Calculated properties

Calculations on BaTiO₃ (perovskite, 8 f.u. cell, 4 Ca in place of Ba, 4 Zr in place of Ti) (SQS, no configurational averaging, zero stress, space group: P1, pseudocubic axes: a ≤ b ≤ c) with DFT-LDA (remark: not checked against measurements) yield a lattice parameter a of 3.934 Å, a unit cell parameter b of 3.969 Å, a c-axis length of 4.029 Å and a V/Z of 62.91 Å3.
Calculations on pyridine adsorbed on fluorinated bixbyite In2O3(111), with 10.1 F per nm² (coverage 0.56 per nm², intact) with r²SCAN+rVV10 (remark: not checked against measurements; one of several forms of this termination) yield an energy of adsorption, negative when adsorption is favorable of -1.72 eV.
With HSE06 on r²SCAN geometries, we obtain for sodium interstitial at the 90° Shockley partial in C (Fd3̄m, no. 227) (Burgers vector 1/6⟨112⟩, line along ⟨110⟩, glide plane (111), core structure: glide set, with the double-period reconstruction, one defect per 10.1 Å of line) (remark: the same calculation in r2SCAN missed its lab check in Si) a dislocation binding energy with the Fermi level at the middle of the band gap, positive if attractive, defect charge +1 in the bulk and 0 at the dislocation core of 7.25 eV, a defect–dislocation binding energy for q = +1, positive for attraction of 7.09 eV, a defect–dislocation binding energy for q = 0, positive for attraction of 8.46 eV and a defect–dislocation binding energy for q = -1, positive for attraction of 9.10 eV.
With HSE06-D3(BJ)//r²SCAN+rVV10 with a CCSD(T) cluster correction, we obtain for the etch step (*O)2SiF2 + HCl(g) + NH3(g) → (*O)SiClF2 + *OH + NH3(g) (HCl breaking the Si-O back bond, with NH3 as the proton's relay; once the site has reacted with 1 HF) on α-cristobalite SiO2(101) with 4.9 single silanols per nm² (1.63 nm² cell) (remark: not checked against measurements) an E(separated products) − E(separated reactants) of 0.32 eV and a reaction energy ΔEr (free reactants to adsorbed products, desorption excluded) of -0.34 eV.